compound, functional, d(Co–C) at the transition state for the bond being cleaved [Å], "ν_imag of the transition state (magnitude, slab frozen) [cm⁻¹]", "q_ads(TS), net Bader charge [e]", zero-point energy correction to the forward activation energy [eV]
Co(CO)3(NO)* dissociation into Co(CO)2(NO)* and CO* on the Al/Co-terminated CoAl(110) surface, rev-vdW-DF2, 1.95, 55, -1.54, 0.03